DFT results

tetragonal Al9Mo3Ti4 [P4/mmm], W at the Ti position (site 2 of 3), on 1 of 8 sublattice sites by r2SCAN-L -> density of states within about 0.4 eV of the Fermi level 0.602 states/eV per atom
trigonal Ag3FeC6N6 [P-31m], B at the C position, on 1 of 12 sublattice sites by GGA-PBEsol -> substitution energy 0.91 eV
rhombohedral Mn6SiGe3 [R3m] by PET-OMat-S (machine-learned potential) -> volume 13.5 Å³ per atom
Li2NiO3 [C2/m], (010) surface, 4.2 Å film by EV93 -> magnetic moment 0.36 μB per atom
hexagonal Bi2PdCa6 [P-62m] by GGA-PBEsol -> formation energy -0.67 eV per atom
monoclinic GeBiSbTe4 [P2], neutral Te self-interstitial, 28 atoms/cell by r2SCAN meta-GGA -> largest shift of a host atom 0.371 Å
L10 RhV, Nb at the Rh position, on 1 of 16 sublattice sites by r2SCAN+rVV10+SOC -> density of states within about 0.4 eV of the Fermi level 0.939 states/eV per atom
La2Ir [P-3m1], neutral La interstitial, 27-atom cell by GGA-PBEsol -> density of states within about 0.4 eV of the Fermi level 0.978 states/eV per atom
triclinic In2Al4N5As [P1] by GGA-PBEsol (remark: doubtful) -> hole mass (harmonic mean over directions) 0.730 m_e
orthorhombic AuPd [Pmma], (100) surface, 7.0 Å thick by MS1 -> density of states within about 0.2 eV of the Fermi level 0.927 states/eV per atom
tetragonal Mg2KRbSb2 [P4mm] by PET-OMAD-S (machine-learned potential) -> elastic constant C44 10.22 GPa, Poisson's ratio (Hill average) 0.245, longitudinal speed of sound in a polycrystal 3.318 km/s, transverse speed of sound in a polycrystal 1.928 km/s, elastic Debye temperature 200.3 K
trigonal Pd2Ge [P31m] by DFT-LDA -> density of states within about 0.4 eV of the Fermi level 0.255 states/eV per atom
In3Se4 [R-3m], Cu substituting for In (6-fold site), 1 in 12 by r2SCAN+rVV10 (remark: doubtful) -> density of states within about 0.4 eV of the Fermi level 0.131 states/eV per atom
tetragonal SnPb3Se4 [P4/mmm], (110) surface, 15.1 Å thick by DFT-LDA -> ionization energy 4.50 eV
monoclinic Tl2LaAcSe4 [P2/m] by GGA-PBEsol (remark: doubtful) -> electron effective mass 0.90 electron masses
orthorhombic Pd2YbSi [Pnma], (010) surface, 3.4 Å thick by HSE06 hybrid DFT (remark: doubtful) -> density of states within about 0.2 eV of the Fermi level 0.260 states/eV per atom